Simulation summary

[r2SCAN] Tl3Ni on amorphous HfO2 (remark: a learned potential made the glass; this method failed a lab check: effective work function on HfO₂): eWF = 3.88 eV